{"compound": "La2Se2S", "space_group": "Cmc2_1, no. 36", "method": "r²SCAN+rVV10", "remark": "without LO-TO splitting", "highest phonon wavenumber at q = 0 (without LO–TO splitting) [cm⁻¹]": 288}
{"compound": "KOH·H2O", "space_group": "P21/c", "method": "r2SCAN", "remark": "without LO-TO splitting", "highest phonon wavenumber at q = 0 (without LO–TO splitting) [cm⁻¹]": 3682}
{"compound": "CrVO4-type FePO4", "method": "PBEsol+U", "remark": "without LO-TO splitting", "highest phonon wavenumber at q = 0 (without LO–TO splitting) [cm⁻¹]": 1100}
{"compound": "LiKSe", "space_group": "P4/nmm, no. 129", "method": "r2SCAN", "remark": "without LO-TO splitting", "highest phonon wavenumber at q = 0 (without LO–TO splitting) [cm⁻¹]": 372}